Simulation summary

Crystal, Space group, Case, Method, Remark, Result
NaAlSi, P4/nmm, "under biaxial strain of +2% in the (001) plane, other dimensions fixed", DFT (PBEsol), -, minimum optical phonon frequency ω_min at the Γ point (imaginary modes negative) 100.1 1/cm
NaNi2AlSe4, I-42m, -, PET-OMat-S (machine-learned potential), -, minimum optical phonon frequency ω_min at the Γ point (imaginary modes negative) 69.79 1/cm
LaRuAuGa2, P4/nmm, -, MACE-MPA-0 (machine-learned potential), doubtful: it relaxed to a cell whose proportions differ from the given one's by over 8%, minimum optical phonon frequency ω_min at the Γ point (imaginary modes negative) -70.69 1/cm
BaSb4, P21/c, -, DFT (PBEsol), -, minimum optical phonon frequency ω_min at the Γ point (imaginary modes negative) -25.31 1/cm
Y4Ag2ZnGa, R-3m, -, PET-OMat-S (machine-learned potential), -, minimum optical phonon frequency ω_min at the Γ point (imaginary modes negative) 54.56 1/cm
lanthanum hafnate, P21, -, DFT (PBEsol), -, minimum optical phonon frequency ω_min at the Γ point (imaginary modes negative) 40.24 1/cm; average electronic part of the relative permittivity 4.727; mean long-wavelength refractive index 2.174
C14H14N4O6, P-1, +1.5% uniaxial deformation along [100], rVV10, -, minimum optical phonon frequency ω_min at the Γ point (imaginary modes negative) 43.95 1/cm
ordered Ba3Si0.5Ge0.5O, P4/mmm, -, DFT (PBEsol), -, minimum optical phonon frequency ω_min at the Γ point (imaginary modes negative) 14.67 1/cm
HSbTe2, C2/m, -, PET-OMat-S+D3(BJ) (machine-learned potential), -, minimum optical phonon frequency ω_min at the Γ point (imaginary modes negative) 35.66 1/cm
AgInPb5, P4/mmm, -, DFT (PBEsol), -, minimum optical phonon frequency ω_min at the Γ point (imaginary modes negative) 29.73 1/cm
Ba2CaNb3O9, P-3m1, -, MACE-MPA-0 (machine-learned potential), -, minimum optical phonon frequency ω_min at the Γ point (imaginary modes negative) -110.2 1/cm
TiMn4Mo, F-43m, -, DFT (PBEsol), -, minimum optical phonon frequency ω_min at the Γ point (imaginary modes negative) 142.1 1/cm